First-principles data

Calculations on Ca3PBi (space group P-6m2) with PET-OMat-S (machine-learned potential) yield an E_f of -0.78 eV/atom.
With DFT-r2SCAN, we obtain for Zn₃S₂Se (space group #8) a directionally averaged hole effective mass (harmonic mean) of 0.441 mₑ.
Calculations on NiAgCo2 (space group P4/mmm) with EAM (force field) yield a cell volume per atom of 12.9 Å³/atom.
Calculations on Sr₂ZnN₂ (space group #139) (+1% isotropic strain within the (100) plane) with DFT-PBEsol yield a strain energy E_s of 1.890 meV per atom and a mean biaxial stress (tension positive) of 1.683 GPa.